First-principles data

Crystal & Symmetry & System & Theory & Result & experimental value \\
\hline
LuYO3 & #62 & - & v2-sregTM & calculated E_gap 4.38 eV & - \\
ScLi2BS4 & #82 & - & MACE-MPA-0+D3(BJ) (machine-learned potential) & formation enthalpy -1.24 eV/atom & - \\
Nb2TaSi2 & #127 & - & PBEsol & DOS near EF (about ±0.2 eV) 0.617 states/eV per atom; polycrystalline shear modulus in the Voigt-Reuss-Hill approximation 124.6 GPa; Young's modulus (Voigt–Reuss–Hill average) 312.6 GPa; C11 377.9 GPa; C12 148.7 GPa; C13 137.0 GPa & - \\
Sn3InLu2O6 & #12 & - & r2SCAN+SOC & volume 16.3 Å³/atom & - \\
In2PAs & #160 & +3% biaxial strain parallel to (0001) & HSE06 & calculated lowest direct bandgap 0.447 eV & - \\
gallium(III) oxide (Ga2O3) & #160 & -0.5% biaxial strain parallel to (0001) & B1WC & calculated lowest direct bandgap 3.507 eV & unstrained Ga2O3 (β, C2/m): smallest direct gap 4.9 eV (ARPES) \\
WHf2C3 & #164 & - & PBEsol & lowest Γ-point phonon frequency excluding acoustic modes (imaginary reported as negative) 93.30 cm^-1 & - \\
HgCd2Mg2SeTe4 & #8 & -1% biaxial strain parallel to (010) & SCAN+rVV10 & volume 32.2 Å³/atom & - \\